- HgCs4TeF4 (space group P-1): rev-vdW-DF2 calculated direct band gap 2.46 eV
- PdMnAs2 (space group P-3m1): r2SCAN meta-GGA net transport spin polarization along the majority-spin direction 0.0 %, ħω_p (minimum over directions) 4.42 eV, ω_p (maximum over directions) 4.69 eV, ρ × λ 13.8 10⁻¹⁶ Ω m², product of bulk resistivity and mean free path along the most favourable axis 13.2 10⁻¹⁶ Ω m², resistivity–mean free path product along the least favorable axis 15.4 10⁻¹⁶ Ω m²
- CdPd2Ca2 (space group Immm): r2SCAN meta-GGA density ρ 5.95 g/cm^3, decomposition energy ΔE_d (compound minus competing phases) -22 meV atom⁻¹, cohesive energy per atom 3.36 eV/atom, electronic DOS g(E_F) 0.40 per eV per atom
- defect chalcopyrite Ga2HgSe4 (space group I-4): r2SCAN, of the electrons alone, at long wavelengths real part of the refractive index 2.744, birefringence Δn 0.062